Computed values

cubic Rb2S, neutral sulfur vacancy, simulation box of 24 atoms / BLYP / calculated widest gap near the Fermi level 1.339 eV / calculated gap between filled and empty levels 0.624 eV
YScInAlN4 in Pm / DFT-PBEsol / energy of formation -1.2 eV per atom
S2W, phosphorus dopant on a sulfur site in a sheet, 1/24 substitution / DFT-PBE (remark: doubtful) / substitution energy 1.9 eV
CdF6Pt in R-3, neutral platinum vacancy, simulation box of 32 atoms / DFT (LDA) / net spin moment of the cell 3.986 μB / largest spin moment on one atom 0.301 μB
Cl2CuNa in P3m1 / DFT-PBE (remark: without LO-TO splitting) / top optical phonon 222 cm⁻¹
AsGaInN (11-20) surface in P3m1, d_slab = 7.5 Å / DFT (LDA) / ionization potential 5.3 eV
InCu3O2 in R-3m / DFT-PBE / energy of formation -0.4 eV per atom
Al2GaN4Sc in Pm, neutral nitrogen vacancy (next to 1 Al, 2 Ga and 1 Sc), simulation box of 32 atoms / DFT-PBEsol / net spin moment of the cell 0.923 μB / largest spin moment on one atom 0.076 μB
CoCuNi in P3m1 / RPBE / density of states within about 0.2 eV of the Fermi level 1.040 states/eV per atom / mean Fermi velocity 3.117 10⁵ m/s / spin polarisation near the Fermi level -67.47 % / largest spin moment on one atom 1.611 μB
Al4Cu3 (100) surface in C2/m, d_slab = 4.4 Å / DFT-PBE / mean distance to the nearest neighbour 2.584 Å / distance between the film's outermost nuclei 3.503 Å / shortest distance between two atoms 2.572 Å
rock-salt PbS (001) surface, d_slab = 11.7 Å / DFT-PBE / electron affinity 3.0 eV [expt.: PbS (Fm-3m): electron affinity 4.6 eV (300 K)]
α-MnTe (11-20) surface, d_slab = 4.2 Å / DFT (LDA) (remark: not the ground state) / density of states within about 0.4 eV of the Fermi level 0.902 states/eV per atom / spin polarisation near the Fermi level 6.07 % / largest spin moment on one atom 3.853 μB
AsNa2PRe2 in P4mm, sulfur dopant on a phosphorus site, biaxial ε∥ = +3% on (001), doping level 1/4 / PET-OMat-S (machine-learned potential) / substitution energy 0.3 eV
GaInSb2 in P3m1 / DFT-PBEsol / lattice constant a 4.452 Å / lattice constant c 7.353 Å / density 5.633 g/cm³ / mean distance to the nearest neighbour 2.697 Å / mean distance from In to its 4 nearest neighbours 2.788 Å
N2TiZr in P4/mmm / WC (remark: doubtful: it includes the strain energy of another functional's geometry) / energy of formation -1.9 eV per atom
In4PAs2Sb in Pmm2, neutral Sb vacancy, 32-atom cell / PBEsol0 / calculated gap between filled and empty levels 1.005 eV / largest spin moment on one atom 0.044 μB